Simulation summary

Within r²SCAN, the 197Au Mössbauer spectrum of Sr7Ag2Au2 (Imm2) is found to have a gold quadrupole splitting Δ of 1.07 mm/s, an Au-site Vzz of 9.71 ×10²¹ V/m² and a gold electric field gradient (EFG) asymmetry parameter of 0.52. Within r²SCAN, the 193Ir Mössbauer spectrum of Cu2 Ir3 Y1 (P6/mmm, no. 191) is found to have an iridium quadrupole splitting Δ of -3.69 mm/s, an Ir-site Vzz of -23.9 ×10²¹ V/m² and an iridium electric field gradient (EFG) asymmetry parameter of 0.11. Within r²SCAN, the 197Au Mössbauer spectrum of Au2 Ba8 Pd3 (Cmmm, no. 65) is found to have a gold quadrupole splitting Δ of 0.29 mm/s, an Au-site Vzz of 2.77 ×10²¹ V/m² and a gold electric field gradient (EFG) asymmetry parameter of 0.10. The 197Au Mössbauer spectrum of As2 Au1 Sr1 (Cmcm, no. 63) was studied in r²SCAN, where its gold quadrupole splitting Δ equals -1.42 mm/s, its Au-site Vzz equals -11.7 ×10²¹ V/m² and its gold electric field gradient (EFG) asymmetry parameter equals 0.95. Within r2SCAN+rVV10, the 197Au Mössbauer spectrum of AuS3Br (P1) is found to have a gold quadrupole splitting Δ of -4.48 mm/s, an Au-site Vzz of -41.9 ×10²¹ V/m² and a gold electric field gradient (EFG) asymmetry parameter of 0.21. Within r2SCAN+rVV10, the 197Au Mössbauer spectrum of Au1 Na1 Se3 Th1 (Cmcm, no. 63) is found to have a gold quadrupole splitting Δ of -1.05 mm/s, an Au-site Vzz of -9.31 ×10²¹ V/m² and a gold electric field gradient (EFG) asymmetry parameter of 0.63. Within r²SCAN, the 197Au Mössbauer spectrum of Hf4AuPN2 (P-6m2) is found to have a gold quadrupole splitting Δ of -6.08 mm/s, an Au-site Vzz of -57.3 ×10²¹ V/m² and a gold electric field gradient (EFG) asymmetry parameter of 0.00. The 197Au Mössbauer spectrum of Au1 La1 Se1 (P4/nmm, no. 129) was studied in r2SCAN+rVV10, where its gold quadrupole splitting Δ equals 3.77 mm/s, its Au-site Vzz equals 35.5 ×10²¹ V/m² and its gold electric field gradient (EFG) asymmetry parameter equals 0.00.